{"compound": "Pb2ZrSnO6", "space_group": "Pm", "method": "r2SCAN meta-GGA", "harmonic average of the effective mass of holes over crystal directions [mₑ]": 0.916}
{"compound": "yttrium silver selenide (YAgSe2)", "space_group": "C2/m", "system": "(100) biaxial strain, ε = +1.5%", "method": "DFT (PBEsol)", "harmonic average of the effective mass of holes over crystal directions [mₑ]": 0.341, "strain-induced change in total energy [meV/atom]": 2.593, "half-trace of the in-plane stress tensor (compression negative) [GPa]": 1.235}
{"compound": "Al2TeS4", "space_group": "C2/m", "method": "rev-vdW-DF2", "harmonic average of the effective mass of holes over crystal directions [mₑ]": 0.836, "Voigt–Reuss–Hill shear modulus [GPa]": 15.77, "Young's modulus (Voigt–Reuss–Hill average) [GPa]": 38.34, "Poisson's ratio (Voigt–Reuss–Hill average)": 0.215}
{"compound": "Ge6SnSi3C6", "space_group": "Pm", "system": "(001) biaxial strain, ε = +1%", "method": "r2SCAN meta-GGA", "harmonic average of the effective mass of holes over crystal directions [mₑ]": 0.408, "strain-induced change in total energy [meV/atom]": 3.069, "half-trace of the in-plane stress tensor (compression negative) [GPa]": 3.538}
{"compound": "potassium sodium strontium chloride (KNaSr2Cl6)", "space_group": "R3", "system": "(10-10) biaxial strain, ε = -0.8%", "method": "DFT-LDA", "remark": "doubtful", "harmonic average of the effective mass of holes over crystal directions [mₑ]": 1.614}
{"compound": "Ag2MgSiSe4", "space_group": "I-42m", "method": "r2SCAN meta-GGA", "remark": "doubtful", "harmonic average of the effective mass of holes over crystal directions [mₑ]": 0.842}
{"compound": "PtS2Cl6", "space_group": "P-1", "system": "at a pressure of 1 GPa", "method": "HSE06+D3(BJ)", "remark": "doubtful", "harmonic average of the effective mass of holes over crystal directions [mₑ]": 2.397}
{"compound": "C14H22CuN4", "space_group": "P-1", "method": "DFT-LDA", "remark": "doubtful", "harmonic average of the effective mass of holes over crystal directions [mₑ]": 7.008}
{"compound": "Ga2SeTe2", "space_group": "Imm2", "system": "ε_[100] = +1.5%, uniaxial", "method": "DFT (PBEsol)", "remark": "doubtful", "harmonic average of the effective mass of holes over crystal directions [mₑ]": 0.280}
{"compound": "rubidium lead arsenide (RbPbAs)", "space_group": "P63mc", "method": "MVS", "harmonic average of the effective mass of holes over crystal directions [mₑ]": 0.487}
{"compound": "potassium hexafluoroosmate(V) (KOsF6)", "space_group": "R-3", "method": "r2SCAN meta-GGA", "harmonic average of the effective mass of holes over crystal directions [mₑ]": 5.945, "highest spin moment of any atom [μB]": 2.285, "50th-percentile optical transition energy [eV]": 9.220}
{"compound": "Ti4N2O5", "space_group": "I4cm", "method": "WC", "harmonic average of the effective mass of holes over crystal directions [mₑ]": 0.713}
{"compound": "NaC9H7O7", "space_group": "P-1", "system": "under uniaxial strain of -1.5% in the [001] direction, other dimensions fixed", "method": "DFT-LDA", "remark": "doubtful", "harmonic average of the effective mass of holes over crystal directions [mₑ]": 2.691}
{"compound": "LaCa3NP2", "space_group": "Immm", "method": "r²SCAN+rVV10", "remark": "doubtful", "harmonic average of the effective mass of holes over crystal directions [mₑ]": 0.494}
{"compound": "C10H8BrN3O2", "space_group": "P21/m", "method": "r²SCAN+rVV10", "harmonic average of the effective mass of holes over crystal directions [mₑ]": 4.768}
{"compound": "Ag2HgSiSeTe3", "space_group": "Cm", "method": "r2SCAN meta-GGA", "harmonic average of the effective mass of holes over crystal directions [mₑ]": 0.184}
{"compound": "ZrSiS4", "space_group": "I41/a", "method": "LAK", "harmonic average of the effective mass of holes over crystal directions [mₑ]": 0.611}
{"compound": "indium gallium aluminum phosphide (InGaAl5P7)", "space_group": "R3m", "system": "(0001) biaxial strain, ε = -1%", "method": "r2SCAN meta-GGA", "harmonic average of the effective mass of holes over crystal directions [mₑ]": 0.403, "strain-induced change in total energy [meV/atom]": 2.578, "half-trace of the in-plane stress tensor (compression negative) [GPa]": -1.974}
{"compound": "Ba9Te2SeC9", "space_group": "P-62m", "method": "rSCAN", "harmonic average of the effective mass of holes over crystal directions [mₑ]": 1.642}
{"compound": "Ca3SeTe2", "space_group": "P-3m1", "system": "in the Ca3STe2 lattice", "method": "DFT (PBEsol)", "harmonic average of the effective mass of holes over crystal directions [mₑ]": 0.320, "Voigt–Reuss–Hill shear modulus [GPa]": 30.56, "Young's modulus (Voigt–Reuss–Hill average) [GPa]": 76.51, "elastic stiffness c11 [GPa]": 89.35, "elastic stiffness c12 [GPa]": 27.40}
{"compound": "YGeNO2", "space_group": "I212121", "system": "in the YTiNO2 lattice", "method": "r2SCAN meta-GGA", "harmonic average of the effective mass of holes over crystal directions [mₑ]": 1.521}
{"compound": "ordered Mg0.4Zn0.6S", "space_group": "I-4m2", "system": "in the Mg2Cd3S5 lattice", "method": "PBEsol+D3(BJ)", "harmonic average of the effective mass of holes over crystal directions [mₑ]": 0.561}
{"compound": "CBr4", "space_group": "I-42m", "method": "r²SCAN+D3(BJ)", "remark": "doubtful", "harmonic average of the effective mass of holes over crystal directions [mₑ]": 1.586}
{"compound": "lead zinc sulfide (PbZn4S5)", "space_group": "I-4m2", "method": "r2SCAN meta-GGA", "harmonic average of the effective mass of holes over crystal directions [mₑ]": 0.449}
{"compound": "Al4BPAs4", "space_group": "Imm2", "method": "TASK", "harmonic average of the effective mass of holes over crystal directions [mₑ]": 0.312}
{"compound": "cubic potassium metatantalate", "system": "(110) biaxial strain, ε = -1%", "method": "LMBJ", "remark": "doubtful", "harmonic average of the effective mass of holes over crystal directions [mₑ]": 1.721}
{"compound": "Sb7O5F11", "space_group": "C2", "system": "at a pressure of 5 GPa", "method": "DFT (PBEsol)", "remark": "doubtful", "harmonic average of the effective mass of holes over crystal directions [mₑ]": 4.636}
{"compound": "Al4GaAs2Sb3", "space_group": "I-4m2", "system": "(001) biaxial strain, ε = -1%", "method": "AK13", "harmonic average of the effective mass of holes over crystal directions [mₑ]": 0.264}
{"compound": "hafnium tin sulfide (HfSnS4)", "space_group": "P-3m1", "system": "in the HfTiS4 lattice", "method": "TASK", "remark": "doubtful", "harmonic average of the effective mass of holes over crystal directions [mₑ]": 2.290}
{"compound": "SnRb2BrI3", "space_group": "I4mm", "method": "DFT (PBEsol)", "harmonic average of the effective mass of holes over crystal directions [mₑ]": 0.114}
{"compound": "PbSnSSe", "space_group": "Pm", "method": "rev-vdW-DF2", "harmonic average of the effective mass of holes over crystal directions [mₑ]": 0.390}
{"compound": "HgZnCdMgTe4", "space_group": "Pmm2", "method": "SCAN+rVV10", "harmonic average of the effective mass of holes over crystal directions [mₑ]": 0.200}